First-principles data

α′-Ag3In ([111] axis strained uniaxially by -0.5%) was studied in WC, where its N(E) within ~0.2 eV of EF equals 0.298 states/eV per atom and its mean Fermi velocity ⟨vF⟩ equals 12.22 10⁵ m/s.